First-principles data

BiSbSe2Te (space group P2/m), sheet, 2 layers / PBE+D3(BJ) / average distance from each atom to its closest neighbor 2.885 Å / thickness between the outermost atoms 16.91 Å / average spacing between adjacent layers 9.648 Å
(010)-oriented monoclinic Cs₄NF surface (space group C2/m), 9.0 Å thick / PBE / average distance from each atom to its closest neighbor 2.767 Å / geometric slab thickness excluding atomic radii 7.320 Å / shortest interatomic distance 2.685 Å
monoclinic Zr₂HfSe₅Te (space group Cm), nanosheet, 2-layer-thick film / PBE+D3(BJ) / average distance from each atom to its closest neighbor 2.690 Å / thickness between the outermost atoms 9.689 Å / average spacing between adjacent layers 6.214 Å
HfZrSi2 (space group Pmc21), (010) surface, 15.9 Å film / PBE / average distance from each atom to its closest neighbor 2.583 Å / geometric slab thickness excluding atomic radii 14.80 Å / shortest interatomic distance 2.425 Å
monoclinic Sn₂SeTe (space group P2₁/m), nanosheet, 1L nanosheet / r2SCAN+rVV10 / average distance from each atom to its closest neighbor 2.792 Å / thickness between the outermost atoms 3.080 Å / a-axis lattice constant 4.357 Å / unit-cell edge length b 9.070 Å
monoclinic Ge₂SSe (space group P2₁/m), nanosheet, 2-layer-thick film / rVV10 / average distance from each atom to its closest neighbor 2.518 Å / thickness between the outermost atoms 8.249 Å / average spacing between adjacent layers 5.544 Å
HfO2 (space group Pca21), (100) surface, 10.4 Å film / r2SCAN / average distance from each atom to its closest neighbor 1.995 Å / geometric slab thickness excluding atomic radii 10.14 Å / shortest interatomic distance 1.952 Å
(11-20)-oriented rhombohedral magnesium germanium nitride surface (space group R3m), 6.4 Å thick / r2SCAN / average distance from each atom to its closest neighbor 1.843 Å / geometric slab thickness excluding atomic radii 5.229 Å / shortest interatomic distance 1.726 Å